Computed values

At the harmonic transition-state theory on rev-vdW-DF2 level, the CH₂CCHC* fragmentation step giving CH₂C* + CHC* on an Ir(111) slab (remark: this method missed its lab check on barriers) shows a log10 of the forward rate constant in s⁻¹ (200 °C) of -1.1, a log10 of the forward rate constant in s⁻¹ (300 °C) of 1.6, a log10 of the forward rate constant in s⁻¹ (400 °C) of 3.4 and a log10 of the backward rate constant in s⁻¹ (300 °C, per site at unit coverages) of 2.9.
According to harmonic transition-state theory on RPBE//rev-vdW-DF2, N₂H₄* dissociation to NH₂NH* + H* at the (321) surface of molybdenum has a log10 of the forward rate constant in s⁻¹ (200 °C) of 6.0, a log10 of the forward rate constant in s⁻¹ (300 °C) of 7.2, a log10 of the forward rate constant in s⁻¹ (400 °C) of 8.1, a log10 of the backward rate constant in s⁻¹ (300 °C, per site at unit coverages) of -2.5 and a log10 of the reaction probability per collision from the gas (300 °C) of -0.4.
According to harmonic transition-state theory on r2SCAN+rVV10//rev-vdW-DF2, *MoF₅ + *SiI₃ → *MoF₄ + *SiFI₃ on Si-terminated tetragonal-phase MoSi₂(112) (remark: the same calculation in rev-vdW-DF2 missed its lab check on barriers; only an estimate, as no saddle converged) has a log10 of the forward rate constant in s⁻¹ (200 °C, per site at unit coverages) of -20.7, a log10 of the forward rate constant in s⁻¹ (300 °C, per site at unit coverages) of -14.7 and a log10 of the forward rate constant in s⁻¹ (400 °C, per site at unit coverages) of -10.4.
According to harmonic transition-state theory on r2SCAN+rVV10//rev-vdW-DF2, the surface reaction CHCHC(ads) → CHCC(ads) + H(ads) on C49-TiSi₂(021) with Si termination (lattice parameters a < c < b) (remark: the same calculation in rev-vdW-DF2 missed its lab check on barriers; a much lower path may exist) has a log10 of the forward rate constant in s⁻¹ (200 °C) of -2.2, a log10 of the forward rate constant in s⁻¹ (300 °C) of 0.5, a log10 of the forward rate constant in s⁻¹ (400 °C) of 2.4 and a log10 of the backward rate constant in s⁻¹ (300 °C, per site at unit coverages) of 2.3.
At the harmonic transition-state theory on optB88-vdW//rev-vdW-DF2 level, the decomposition of adsorbed Ni(cyclo[CCHCHCHCH]) to an adsorbed nickel atom and adsorbed cyclo[CCHCHCHCH] on the NiAl(110) surface terminated by both aluminum and nickel (remark: the same calculation in rev-vdW-DF2 missed its lab check on barriers; no saddle was found on the path) shows a log10 of the forward rate constant in s⁻¹ (200 °C) of 3.7, a log10 of the forward rate constant in s⁻¹ (300 °C) of 5.5, a log10 of the forward rate constant in s⁻¹ (400 °C) of 6.8 and a log10 of the backward rate constant in s⁻¹ (300 °C, per site at unit coverages) of 10.7.
At the harmonic transition-state theory on rev-vdW-DF2 level, NH₂* dissociation to NH* + H* at the (0001) surface of ruthenium (remark: this method missed its lab check on barriers) shows a log10 of the forward rate constant in s⁻¹ (200 °C) of 7.2, a log10 of the forward rate constant in s⁻¹ (300 °C) of 8.2, a log10 of the forward rate constant in s⁻¹ (400 °C) of 9.0 and a log10 of the backward rate constant in s⁻¹ (300 °C, per site at unit coverages) of 1.4.
At the harmonic transition-state theory on optB88-vdW//rev-vdW-DF2 level, the reaction Rh(cod)(Cp)* → Rh(cyclo[CH2CH2CHCHCH2CHCHCH])(Cp)* + H* on Rh(111) precovered with 5.1 H per nm² (1.57 nm² cell, cod: 1,5-cyclooctadiene) (remark: the same calculation in rev-vdW-DF2 missed its lab check on clean surfaces' barriers; may be too fast, as any rise to the separated fragments isn't counted) shows a log10 of the forward rate constant in s⁻¹ (200 °C) of 6.9, a log10 of the forward rate constant in s⁻¹ (300 °C) of 8.0 and a log10 of the forward rate constant in s⁻¹ (400 °C) of 8.9.
At the harmonic transition-state theory on RPBE//rev-vdW-DF2 level, splitting of chemisorbed Al(C₂H₅)I₂ into adsorbed Al(C₂H₅)I and an iodine adatom on Al-terminated Al₃Ta(110) shows a log10 of the forward rate constant in s⁻¹ (200 °C) of 10.6, a log10 of the forward rate constant in s⁻¹ (300 °C) of 11.0, a log10 of the forward rate constant in s⁻¹ (400 °C) of 11.2, a log10 of the backward rate constant in s⁻¹ (300 °C, per site at unit coverages) of 11.2 and a log10 of the reaction probability per collision from the gas (300 °C) of 0.0.